Simulation summary

mBEEF gives GaBAs2 [R3m] (+0.5% biaxial strain in the (10-10) plane) a volume per atom of 18.2 A^3/atom. vdW-DF2 predicts that rhombohedral H$_6$IrY [R-3m, no. 166] has an elastic tensor component C$_{13}$ of 41.09 GPa, an elastic tensor component C$_{33}$ of 138.4 GPa, an elastic tensor component C$_{44}$ of 22.54 GPa, a Poisson's ratio (Hill) of 0.292, a polycrystalline longitudinal elastic wave velocity v$_l$ of 4.340 km/s and a transverse wave speed c$_T$ in a polycrystalline solid of 2.352 km/s. HISS gives orthorhombic Ga$_3$La$_2$Pt [Imm2, no. 44] a calculated energy gap of 0.00 eV. HSE06+BSE predicts that monoclinic HfO$_8$Sn$_3$ [Pm, no. 6] has a n at 589 nm including e–h interaction of 2.043.